Simulation summary

clean Si(111)-2×2 with adatoms, band of the Si-C stretch of CH3 bonded to Si (mixed with the wag of SiH2 bonded to C and Si; one mode per cell) at the reacting site after the step SiH3CH3(g) → SiH2CH3* + H* (at an adatom and the nearest rest atom (bare Si and bare Si)), 1.5 nm² cell by PBEsol (remark: not checked against measurements; the product may have lower forms) -> infrared intensity (per cell, field normal to the surface) 8.1 km/mol
vanadium on Mo's site beside a vacancy of Se in free-standing monolayer 2H-MoSe₂ by rev-vdW-DF2 -> most stable charge with Fermi level in mid gap -1 e
OH-terminated amorphous Al₂O₃ (7.2 OH nm⁻²), reaction [C6H6N]* + MoCp2H2 → H* + [C6H6N]MoH(C5H5)2 (MoCp2H2 = bis(cyclopentadienyl)dihydridomolybdenum) at a full inhibitor layer of aniline (bound by aniline + OH* → C6H6N* + H2O; 4.5 per nm²), less one molecule per cell,, in-plane cell area 1.11 nm² by HSE06-D3(BJ)//r²SCAN+rVV10 (remark: not checked against measurements; from a constrained structure, not a true saddle; one patch of a glass that a learned potential made; the slab has a lower form) -> transition-state energy (relative to the separated reactants) 2.49 eV, activation barrier (from the adsorbed state) 3.25 eV
OH-terminated amorphous HfO₂ (6.7 OH nm⁻²), reaction HfCl4 → HfCl3* + Cl* at a full inhibitor layer of aniline (bound by aniline + OH* → C6H6N* + H2O; 4.2 per nm²), in-plane cell area 1.19 nm² by r²SCAN+rVV10 (remark: an unconfirmed saddle; one patch of a glass that a learned potential made; other bonds change too) -> reacting Hf-O distance at the transition state (shorter of two) 2.16 Å, reacting Hf-O distance at the transition state (longer of two) 2.20 Å, reacting Cl-Hf distance at the transition state (shorter of two) 2.60 Å, reacting Cl-Hf distance at the transition state (longer of two) 2.85 Å
Mo(110) with half a monolayer of O adsorbed at three-fold hollows in a (2×1) pattern, surface Mo atom (bonded to 2 O and 10 Mo, and to I of the adsorbate; 1.2 Å below the adsorbate-free surface's top heavy atom; one of 2 alike) beside intact adsorbed HfI4, adsorbate coverage of 0.89 per nm² by r²SCAN+rVV10 -> shortest bond length Mo-O 2.07 Å, longest bond length Mo-O 2.18 Å, shortest bond length Mo-Mo 2.58 Å, longest bond length Mo-Mo 3.20 Å, bond length Mo-I (to the adsorbate) 3.24 Å
NH on hydroxylated monoclinic ZrO₂(-111) with 4.5 bridging OH per nm², undissociated, 0.75 molecules/nm² by ωB97M-V//r²SCAN+rVV10 (remark: not checked against measurements) -> adsorption energy (negative if bound) -2.17 eV
OH-terminated amorphous SiO₂ (4.1 OH nm⁻²), reaction [C4H9O3P]H* + Mo(NtBu)2(NMe2)2 → [C4H9O3P]Mo(NtBu)2(NMe2)* + HNMe2 (Mo(NtBu)2(NMe2)2 = bis(tert-butylimido)bis(dimethylamido)molybdenum) at a full inhibitor layer of butylphosphonic acid (bound by BuPO3H2 + OH* → PC4H10O3* + H2O; 3.4 per nm²), lateral cell area 1.45 nm², under 10 Pa of gas by transition-state theory on r²SCAN+rVV10 (remark: not checked against measurements; from a constrained structure, not a true saddle; one patch of a glass that a learned potential made; the slab has a lower form; with estimated vibrations) -> log10 of the prefactor of the reaction from the adsorbed state in s⁻¹ (250 °C) 7.8, log10 of the rate constant of the reaction from the adsorbed state in s⁻¹ (250 °C) 8.6, log10 of the reaction probability per collision (250 °C) -3.6
interstitial oxygen impurity at a Σ5 [001](210) symmetric tilt boundary in RuAl (CsCl structure), segregant areal density 0.84 nm^-2 by r²SCAN + Landauer transport (remark: this method missed its lab check on pure metals' clean boundaries; may not be converged) -> specific resistance added to the clean boundary's -0.020 fΩ m², specific resistance 1.79 fΩ m², mean electron reflection probability 70.5 %, Landauer conductance per area 0.3937 ×10¹⁵ S/m²
gas-phase ion-pair formation e⁻ + RhCp(N2) → Rh(N2)⁺ + Cp⁻ + e⁻ by r²SCAN-D4//ωB97X-D3(BJ) (remark: not checked against measurements; a ground state's spin is unsure) -> thermochemical threshold energy at 0 K 9.18 eV
reactant complex of the gas-phase reaction CoCp(CO)2 + Si(OH)(NH2)3 → Co(OSi(NH2)3)(CO)2 + CpH, singlet; second reactant: a molecular model of a silanol on nitride; surface modeled: silicon nitride by ωB97X-D3(BJ) -> entropy at 298 K and 1 bar relative to the separated reactants -179.5 J/(mol K), total Hirshfeld charge on the first reactant's atoms 0.08 e
TiF₄ + H → TiF₃ + HF reaction with all species adsorbed on N/Ti-terminated TiN(100) by harmonic transition-state theory on RPBE//rev-vdW-DF2 (remark: freeing the products takes more than this barrier; a reactant or product has no intact minimum) -> log10 of the forward rate constant in s⁻¹ (200 °C, per site at unit coverages) -8.1, log10 of the forward rate constant in s⁻¹ (300 °C, per site at unit coverages) -4.3, log10 of the forward rate constant in s⁻¹ (400 °C, per site at unit coverages) -1.7
CH₂C(O)CHC(CH)O on I-precovered Rh(111) (3.0 I/nm²), slab cell with a surface area of 1.01 nm² by rev-vdW-DF2 -> net Bader charge on the adsorbate -0.83 e, work function change on adsorption 0.59 eV, highest harmonic wavenumber of the adsorbate 3088 cm-1